Within rSCAN, Cr3Ir in #221 is found to have a calculated bandgap energy of 0.00 eV. Measurements on Cr3Ir (Pm-3n) find a band gap of 0 eV (a metal, no gap).

anti-CdI2-type Ti2O (under uniaxial strain of -3% in the [1-100] direction) was studied in HSE06, where its calculated bandgap energy equals 0.00 eV.

Within WC, Ta2VWN4 in #156 (ε_biax = -3.6% in the (0001) plane, all other strains zero) is found to have a calculated bandgap energy of 0.00 eV.

InAl3P3Sb in #25 (under uniaxial strain of +2% in the [001] direction) was studied in rev-vdW-DF2, where its calculated bandgap energy equals 0.86 eV.